Simulation summary

| crystal | case | functional | remark | result |
|---|---|---|---|---|
| β-Si3N4(0001) with 6.0 NH2/nm² and 6.0 NH/nm² | band of the rock of NH2 bonded to Si (4 modes per cell) at the reacting site before the step N-H* + Hf(MeCp)2Me(OMe) → N-Hf(MeCp)2(OMe)* + CH4, 1.5 nm² surface cell | PBEsol | not checked against measurements | infrared band strength per cell for out-of-plane polarisation 2.4 km/mol |
| otherwise H-passivated Si(001)-(2×1) surface | band of the antisymmetric deformation of SiH3 bonded to Ge (4 modes per cell) at the reacting site after the step Si2H6(g) → SiH3* + SiH3* (at the two atoms of one dimer (bare Ge and bare Ge)), 2.4 nm² surface cell | r2SCAN+rVV10 | not checked against measurements; this method's intensities are noisy on Si and Ge, and weak ones by twofold or more; the product may have lower forms | infrared band strength per cell for out-of-plane polarisation 6.1 km/mol |
| Q³ α-cristobalite SiO2(101) surface (4.9 SiOH nm⁻²) | band of the O-H stretch of OH bonded to Si (4 modes per cell), 1.6 nm² surface cell | r2SCAN+rVV10 | not checked against measurements | infrared band strength per cell for out-of-plane polarisation 14 km/mol |
| hydroxylated (0001) surface of α-Al2O3 at a bridging OH coverage of 15.3 nm⁻² | band of the antisymmetric deformation of CH3 bonded to Si (mixed with the antisymmetric deformation of CH3 bonded to N; 4 modes per cell) at the reacting site after the step O-H* + SiMe2(NMe2)2 → O-SiMe2(NMe2)* + HNMe2, 1.4 nm² surface cell | PBEsol | not checked against measurements; the product may have lower forms; rough, from few k-points | IR intensity per cell summed over both in-plane directions 12 km/mol |
| hydroxylated m-HfO2(-111) with 2.3 terminal and 2.3 bridging OH groups per nm² | band of the O-H stretch of hydrogen-bonded OH bonded to two Hf (the higher in wavenumber of 2 such; one mode per cell) at the reacting site before the step (O)2HfCl2* + H2O → (O)2HfCl(OH)* + HCl (earlier: HfCl4 binds at O-H and loses Cl as HCl, then the grafted group loses Cl as HCl to another O-H), 1.3 nm² surface cell | rev-vdW-DF2 | not checked against measurements | infrared band strength per cell for out-of-plane polarisation 16 km/mol |
| H/Ge(100)-(2×1) at 1 ML coverage (one H on each dimerized Ge) | band of the skeletal bend at Mo bonded to Cl, Ge and two O (one mode per cell) at the reacting site after the step Ge-H* + MoO2Cl2 → Ge-MoO2Cl* + HCl, 1.3 nm² surface cell | PBEsol | not checked against measurements; the product may have lower forms; rough, from few k-points | IR intensity per cell summed over both in-plane directions 9.6 km/mol |